Computed values

TaB2 [P6/mmm, hexagonal], Pd incorporated on the Ta sublattice; r²SCAN; net Bader charge of palladium: -0.09 e; atomic magnetic moment of palladium: 0 μ_B; relaxation volume ΔV_rel: 3.1 Å³; nearest Pd–B separation: 2.19 Å; nearest Pd–Ta separation: 2.65 Å
Ni at the coincidence-site interface formed by Mo(110) and 3C-SiC(111) with Si termination, most open Mo site substituted (one solute per 0.84 nm²), 6:5 commensurate cells, misorientation 19.5°, SiC strains 2.3% and 0.2%; r²SCAN (remark: not checked against measurements; an idealized interface, with no sites tried inside the SiC); segregation energy relative to a substitutional site in bulk Mo (negative = favorable segregation): -0.54 eV
β-Si3N4(0001) terminated by 6.0 OH and 6.0 NH per nm², after substitution of 4.0 OH per nm² by Br, 1.50 nm^2 surface supercell; rev-vdW-DF2//r2SCAN+rVV10 (remark: the starting surface has a lower form); shift of the vacuum level from the unmodified surface, relative to the potential deep in the slab: -0.22 eV
Si(001) 2x1 (rest of the surface covered with H), reaction GeCl3* + H* → GeCl2* + HCl(g) (elimination from an adsorbed fragment; the group's Cl leaves with the other site's H) at neighbouring atoms of two dimers in one row (Ge-GeCl3 and Ge-H), slab area 2.36 nm² per cell; r2SCAN+rVV10 (remark: not checked against measurements); ΔE (reaction, separated products, best site found): 1.42 eV
monoclinic ZrO2, C incorporated on the O sublattice paired with Ca incorporated on the Zr sublattice, O site (3 × Zr, 2.05–2.16 Å), q = -2; r²SCAN (remark: such values missed their lab check); initial-state O 1s ΔBE referenced to the defect-free host (1 atom, distance to defect center 3.3 Å, algebraic minimum over 2 nonequivalent sites at that distance): -0.43 eV; O 1s BE shift vs. defect-free bulk in the initial-state approximation (single atom 3.3 Å from the defect centre, higher-valued of 2 environments at this distance): -0.33 eV; initial-state O 1s core-level shift ΔEB with respect to the perfect crystal for the atom at 3.5 Å from the defect centre: -0.30 eV; initial-state contribution to the O 1s XPS binding-energy shift from the pristine crystal, averaged over 2 atoms 3.9 Å from the defect centre: -0.66 eV; initial-state O 1s core-level shift ΔEB with respect to the perfect crystal for the atom at 4.3 Å from the defect centre: -0.61 eV
HfZrO4 [Pc], W on Hf's site next to interstitial H, net spin 1 μB at charge +2 and 2 μB at charge +1, in a metastable form at charge +2; DD-r2SCAN (remark: the pair isn't bound at some charges; such barriers missed their lab check, and real ones can be far lower); ΔEb for electron capture, q = +2 (classical, from potential energy curves along the configuration coordinate): 1.36 eV; Marcus activation energy for electron capture by the defect in charge state +2: 1.24 eV
third transition state in the aqueous cleavage of the Sn-O bond of Sn(CH3)(OH)2-OSn(OH)2CH3 (a cluster model of a tin-oxo resist) by two HF, 3 further explicit waters, etchant at 1 mol/L, its parts already together, a path on which the metal first binds the new group; at this point: Sn-O breaks; ωB97M-V/SMD//B3LYP-D4; WBI of the Sn–O bond to the leaving group: 0.08; net atomic charge of the tin centre from intrinsic atomic orbitals: 1.93 e; leaving O atom charge (IAO): -0.90 e
monoclinic HfO2(-111) hydroxylated to 2.3 bridged and 2.3 terminal OH groups/nm², N atom (in C16H40N4Ta; bonded to 2 C and Ta; one of 2 alike) of reacted Ta(NtBu)(NEt2)3 (turned into C16H40N4Ta (with H from the slab, on O)), areal coverage of 0.57 per square nanometer; PBEsol ΔSCF on r2SCAN+rVV10 geometries (remark: its lab check passed, but had no case like this; other products may be lower); N 1s binding energy (referenced to the vacuum level of the adsorbate-free surface, calibrated to one measured line): 402.71 eV
α-cristobalite SiO2(101) surface with 4.9 single silanol groups per nm², band of the O-H stretch of OH bonded to Si (one mode per cell) at the reacting site before the step O-MoOCl3* + H → O-MoOCl2* + HCl (earlier: MoOCl4 binds at O-H and loses Cl as HCl), supercell cross-section 1.6 nm²; r2SCAN+rVV10 (remark: not checked against measurements); out-of-plane IR intensity per cell: 9.8 km/mol
α-Al2O3 [R-3c], Ag on Al's site, net spin 2 μB at charge 0 and 1 μB at charge -1; HSE06; (0/-) CTL above the VBM: 2.90 eV; (0/-) CTL below the CBM: 5.22 eV
gas-phase dissociative ionization e⁻ + Se(OH)(OtBu) → Se(OH)⁺ + OtBu + 2 e⁻; PBE0-D3(BJ)//ωB97X-D3(BJ) (remark: not checked against measurements); thermodynamic threshold (T = 0 K): 11.49 eV
dissociation of adsorbed Si3H8 into SiH3SiHSiH3* and H* on Si-terminated CoSi2(111) bearing 1.3 ⁱPr-amd per nm², 1.49 nm² cell, iPr-amd: N,N'-diisopropylacetamidinate; harmonic transition-state theory on optB88-vdW//rev-vdW-DF2 (remark: the same calculation in rev-vdW-DF2 missed its lab check on clean surfaces' barriers; an adsorbed state may be short-lived); 300 °C reverse rate constant per site at unit coverages, log10(k/s⁻¹): 0.6
inward diffusion of O at the Ni-terminated δ-Ni2Si(100) surface, axes b < a < c, 1.9 O atoms/nm², from its most stable site up to 2.15 Å deep to that 2.15 to 4.3 Å deep; RPBE on rescaled rev-vdW-DF2 geometries (remark: not checked against measurements; a whole plane shifted sideways, so it may depend on the slab's size; a lower route may have been missed; not the effective barrier, as the route passes a lower minimum that would trap the atom); transition-state energy relative to the initial state, excluding zero-point energy: 1.39 eV
an O vacancy near the interface of orthorhombic HfO2(100) on amorphous Al2O3, 0.1 Å into the orthorhombic HfO2 from interface 2, at a site bonded to 1 Al + 2 Hf; HSE06 (remark: one site in one model; includes a wider rearrangement of the stack; this method missed its lab check; includes rebonding); mass-weighted atomic displacement on charge capture or emission, ΔQ (0/-2): 11.4 amu^½ Å
a single Pt adatom on monolayer h-BN; r2SCAN+rVV10; closest B separation at the diffusion saddle point (lowest-barrier hop): 2.16 Å; hTS of the easiest hop (zero at the clean surface's outermost atom): 2.16 Å; Bader charge at the transition state of the lowest-barrier hop: -0.10 e; absolute value of the Hirshfeld-projected spin moment on the adatom, easiest-hop TS: 0.00 μ_B
CHNH2 on the (101) face of Al/Cu-terminated θ-CuAl2; rev-vdW-DF2 (remark: this method missed its lab check); E_f [CH4(g)/NH3(g)/H2(g) reference]: 1.33 eV